First-principles data

1. Na3LiPa2Se6 (C2/m): r²SCAN+rVV10 number of 6d electrons per protactinium atom in filled states 2.4, number of 5f electrons per protactinium atom in filled states 1.8, occupied Pa 5f band center relative to the valence band maximum -1.03 eV, number of 4p electrons per selenium atom in filled states 4.7, occupied Se 4p band center relative to the valence band maximum -3.02 eV
2. Ti12MoSn3 (Pmmm): DFT-r2SCAN number of 5p electrons per tin atom in filled states 3.4, band center ε_5p − E_F of occupied Sn states -3.07 eV
3. Au5GaSn4 (P1): DFT-r2SCAN number of 5s electrons per tin atom in filled states 1.7, band center ε_5s − E_F of occupied Sn states -6.96 eV, number of 5p electrons per tin atom in filled states 2.5, band center ε_5p − E_F of occupied Sn states -3.64 eV
4. SrGaNpO6 (P-31c): DFT-r2SCAN number of 5f electrons per neptunium atom in filled states 3.5, occupied Np 5f band center relative to the valence band maximum -1.85 eV, number of 2p electrons per oxygen atom in filled states 4.7, occupied O 2p band center relative to the valence band maximum -1.96 eV
5. CaLaInGa (F-43m): DFT-r2SCAN number of 5p electrons per indium atom in filled states 2.3, band center ε_5p − E_F of occupied In states -1.54 eV, number of 4s electrons per gallium atom in filled states 1.4, band center ε_4s − E_F of occupied Ga states -5.91 eV, number of 4p electrons per gallium atom in filled states 2.3, band center ε_4p − E_F of occupied Ga states -1.54 eV
6. La2Ni3AuGe4 (P-4m2): DFT-r2SCAN number of 5d electrons per lanthanum atom in filled states 2.3, band center ε_5d − E_F of occupied La states -2.78 eV, number of 4f electrons per lanthanum atom in filled states 0.2, band center ε_4f − E_F of occupied La states -1.91 eV, number of 3d electrons per nickel atom in filled states 8.9, band center ε_3d − E_F of occupied Ni states -1.90 eV
7. C16H12N2S4 (P-1): r²SCAN+rVV10 number of 3p electrons per sulfur atom in filled states 4.0, occupied S 3p band center relative to the valence band maximum -3.21 eV
8. Li2Pb2CuB4O10 (C2/c): r²SCAN+U number of 6s electrons per lead atom in filled states 1.8, occupied Pb 6s band center relative to the valence band maximum -5.94 eV, number of 6p electrons per lead atom in filled states 1.0, occupied Pb 6p band center relative to the valence band maximum -3.31 eV, number of 3d electrons per copper atom in filled states 9.2, occupied Cu 3d band center relative to the valence band maximum -3.37 eV
9. LaNi4Ir (Cmmm): DFT-r2SCAN number of 5d electrons per lanthanum atom in filled states 2.4, band center ε_5d − E_F of occupied La states -2.95 eV, number of 4f electrons per lanthanum atom in filled states 0.3, band center ε_4f − E_F of occupied La states -1.85 eV, number of 3d electrons per nickel atom in filled states 8.8, band center ε_3d − E_F of occupied Ni states -1.87 eV
10. C5H5N3O (P21/c): r²SCAN+rVV10 number of 2p electrons per nitrogen atom in filled states 3.8, occupied N 2p band center relative to the valence band maximum -4.06 eV
11. LaNiRhB2C (I-4m2): DFT-r2SCAN number of 4d electrons per rhodium atom in filled states 8.2, band center ε_4d − E_F of occupied Rh states -3.15 eV, number of 2p electrons per boron atom in filled states 2.4, band center ε_2p − E_F of occupied B states -4.53 eV, number of 2p electrons per carbon atom in filled states 3.3, band center ε_2p − E_F of occupied C states -4.39 eV
12. Ca3Zr2SnN6 (C2/m): DFT-r2SCAN number of 4d electrons per zirconium atom in filled states 2.0, occupied Zr 4d band center relative to the valence band maximum -2.65 eV, number of 5s electrons per tin atom in filled states 1.0, occupied Sn 5s band center relative to the valence band maximum -7.93 eV, number of 5p electrons per tin atom in filled states 1.2, occupied Sn 5p band center relative to the valence band maximum -3.56 eV
13. RuIr5Ga4 (P4/mmm): DFT-r2SCAN number of 4p electrons per gallium atom in filled states 2.2, band center ε_4p − E_F of occupied Ga states -5.17 eV
14. Sr3RhP2 (Pnma): r²SCAN+rVV10 number of 4d electrons per rhodium atom in filled states 8.7, band center ε_4d − E_F of occupied Rh states -2.19 eV, number of 3p electrons per phosphorus atom in filled states 4.5, band center ε_3p − E_F of occupied P states -2.61 eV
15. Pr3Ni13B2 (P6/mmm): DFT-r2SCAN number of 5d electrons per praseodymium atom in filled states 2.5, band center ε_5d − E_F of occupied Pr states -2.94 eV, number of 3d electrons per nickel atom in filled states 8.8, band center ε_3d − E_F of occupied Ni states -2.00 eV, number of 2p electrons per boron atom in filled states 2.6, band center ε_2p − E_F of occupied B states -4.28 eV
16. Y3NiIr2In3 (P-62m): DFT-r2SCAN number of 5s electrons per indium atom in filled states 1.1, band center ε_5s − E_F of occupied In states -6.02 eV, number of 5p electrons per indium atom in filled states 2.2, band center ε_5p − E_F of occupied In states -2.81 eV
17. KLi2TlF6 (R3): DFT-r2SCAN number of 2p electrons per fluorine atom in filled states 5.7, occupied F 2p band center relative to the valence band maximum -1.14 eV
18. YbCuPb (P6_3/mmc): DFT-r2SCAN number of 6s electrons per lead atom in filled states 1.4, band center ε_6s − E_F of occupied Pb states -9.15 eV, number of 6p electrons per lead atom in filled states 3.1, band center ε_6p − E_F of occupied Pb states -2.38 eV
19. LaYBiO2 (I4mm): DFT-r2SCAN number of 6s electrons per bismuth atom in filled states 1.8, band center ε_6s − E_F of occupied Bi states -10.46 eV, number of 6p electrons per bismuth atom in filled states 3.7, band center ε_6p − E_F of occupied Bi states -1.78 eV, number of 2p electrons per oxygen atom in filled states 4.8, band center ε_2p − E_F of occupied O states -4.53 eV
20. Ti5CrFe4 (P4/mmm): DFT-r2SCAN number of 3d electrons per titanium atom in filled states 2.9, band center ε_3d − E_F of occupied Ti states -2.13 eV, number of 3d electrons per chromium atom in filled states 5.2, band center ε_3d − E_F of occupied Cr states -1.59 eV, number of 3d electrons per iron atom in filled states 7.0, band center ε_3d − E_F of occupied Fe states -1.89 eV
21. Ti4Zn3In (P4/mmm): DFT-r2SCAN number of 3d electrons per titanium atom in filled states 3.1, band center ε_3d − E_F of occupied Ti states -1.52 eV, number of 3d electrons per zinc atom in filled states 9.9, band center ε_3d − E_F of occupied Zn states -7.29 eV, number of 5s electrons per indium atom in filled states 1.3, band center ε_5s − E_F of occupied In states -6.32 eV
22. C8H4Cu3N7 (C2/c): r²SCAN+rVV10 number of 3d electrons per copper atom in filled states 9.6, occupied Cu 3d band center relative to the valence band maximum -1.43 eV, number of 2p electrons per carbon atom in filled states 2.5, occupied C 2p band center relative to the valence band maximum -5.57 eV, number of 2p electrons per nitrogen atom in filled states 3.3, occupied N 2p band center relative to the valence band maximum -5.37 eV
23. PuVCl5 (P2_1/m): r²SCAN+U+rVV10 number of 6d electrons per plutonium atom in filled states 1.8, number of 5f electrons per plutonium atom in filled states 5.2, occupied Pu 5f band center relative to the valence band maximum -0.93 eV, number of 3d electrons per vanadium atom in filled states 3.6, occupied V 3d band center relative to the valence band maximum -0.97 eV, number of 3p electrons per chlorine atom in filled states 5.4
24. Y2VIr4Ge3 (P-4m2): DFT-r2SCAN number of 4s electrons per germanium atom in filled states 1.3, band center ε_4s − E_F of occupied Ge states -9.84 eV, number of 4p electrons per germanium atom in filled states 2.9, band center ε_4p − E_F of occupied Ge states -4.20 eV